Simulation summary

When AuCu$_4$ (C2/m) is calculated with r2SCAN, the resistivity times mean free path along worst axis is 10.3 ×10⁻¹⁶ Ω m².
When ZrAlSr$_2$O$_6$ (Fm$\bar{3}$m) is calculated with r2SCAN, the log moment slope with log volume is 0.45 and the hydrostatic bulk modulus is 165 GPa.
We ran r2SCAN on Bi$_5$O$_2$S$_5$ (C2/m) and found that its interband ε2 (3 eV) is 17 and its interband ε2 (5 eV) is 8.8.
We ran r2SCAN on CdCuKF$_6$ (Imma) and found that its mean Bader basin volume (K) is 20.6 Å³, its mean Bader basin volume (Cu) is 6.9 Å³, its mean Bader basin volume (Cd) is 14.2 Å³ and its mean Bader basin volume (F) is 14.4 Å³.
We ran r2SCAN on AlNbHf (Imma) and found that its field gradient Vzz (Hf) is -9.39 ×10²¹ V/m², its field gradient's asymmetry (Hf) is 0.23, its quadrupole coupling size (Hf) is 765 MHz, its highest NQR line (Hf) is 163 MHz, its field gradient Vzz (Nb) is 12.3 ×10²¹ V/m² and its field gradient's asymmetry (Nb) is 0.09.
We ran r2SCAN on Sn$_4$IrRh$_3$La$_2$ (P$\bar{4}$m2) and found that its mean Bader basin volume (La) is 22.4 Å³, its mean Bader basin volume (Rh) is 22.4 Å³, its mean Bader basin volume (Ir) is 24.4 Å³ and its mean Bader basin volume (Sn) is 20.4 Å³.
When La2AgAl (Pmm2) is calculated with r2SCAN, the formation energy is -0.32 eV per atom.
We ran r²SCAN+rVV10 on Al$_4$ZnS$_7$ (Pmn2$_1$) and found that its gap slope with pressure is -93.5 meV/GPa, its computed gap slope with log volume is 2.70 eV, its computed least direct gap slope with log volume is 1.97 eV and its hydrostatic bulk modulus is 28.9 GPa.
We ran r²SCAN+rVV10 shifted to the HSE06 gap on C$_8$H$_{12}$MnN$_2$O$_4$S (Pmc2$_1$) and found that its refractive index at 589 nm (along a) is 1.74, its refractive index at 589 nm (along b) is 1.65 and its refractive index at 589 nm (along c) is 1.65.
When MoO3 (Pnma) is measured, the refractive index is 2.3. We ran r²SCAN+rVV10 shifted to the HSE06 gap on MoO$_3$ (Pc) and found that its refractive index at 589 nm (at 4° from a) is 2.30, its refractive index at 589 nm (nearly perpendicular to the ab plane) is 2.62 and its refractive index at 589 nm (along b) is 2.72.
When Sr$_3$Na$_6$P$_4$S$_{16}$ (R3m) is calculated with r2SCAN, the nearest neighbours (P–S) is 2.05 Å, the nearest neighbours (Na–S) is 2.77 Å and the nearest neighbours (Sr–S) is 2.92 Å.
We ran r²SCAN+rVV10 on SnMgCu$_2$Te$_4$ (I$\bar{4}$) and found that its hole mass (in the ab plane) is 0.53 m_e and its hole mass (along c) is 0.58 m_e.
When MnMg$_2$Se$_3$ (Imm2) is calculated with r²SCAN+rVV10, the electron mass (along a) is 0.55 m_e, the electron mass (along c) is 0.56 m_e and the electron mass (along b) is 0.64 m_e.
We ran r²SCAN+rVV10 on ZrGaBr$_5$ (C2/c) and found that its formation energy is -1.21 eV per atom.
When Ga$_2$Zn$_2$Cu$_7$ (Imm2) is calculated with r2SCAN, the formation energy is -0.04 eV per atom.
We ran r²SCAN+rVV10 on BiNaKFr (P$\bar{3}$m1) and found that its computed least direct gap is 0.25 eV and its computed band gap with spin-orbit coupling is 0.00 eV.
When LiIrSn4 (I4/mcm) is calculated with r2SCAN, the bulk modulus is 80 GPa.
We ran r²SCAN+rVV10 on SnPd$_2$Te$_3$ (P$\bar{3}$m1) and found that its formation energy is -0.36 eV per atom.
We ran r2SCAN on Sc2RuGeSi (C2/m) and found that its shear modulus is 71.8 GPa, its Young's modulus is 181 GPa, its Poisson ratio is 0.26, its density is 5.54 g/cm³, its hydrostatic bulk modulus is 124 GPa and its universal anisotropy index is 0.17.
When GaFe$_{12}$Si$_3$ (R$\bar{3}$m) is calculated with r2SCAN (remark: elastically unstable), the density is 7.52 g/cm³.
We ran r²SCAN+U on VAlO$_3$ (P2$_1$/m) and found that its elastic constant (C46) is 31.8 GPa.
We ran r2SCAN on Y$_3$NS$_2$ (P$\bar{3}$m1) and found that its mean Bader basin volume (Y) is 14.6 Å³, its mean Bader basin volume (N) is 17.7 Å³ and its mean Bader basin volume (S) is 25.6 Å³.
When MoAlO$_3$ (P2$_1$/m) is calculated with r²SCAN+U, the elastic constant (C46) is 13.1 GPa.
When PdNaH$_3$ (Pm$\bar{3}$m) is calculated with r2SCAN, the colour CIELAB (L*) is 87, the colour CIELAB (a*) is -6, the colour CIELAB (b*) is -5 and the colour CIELAB (C*) is 8.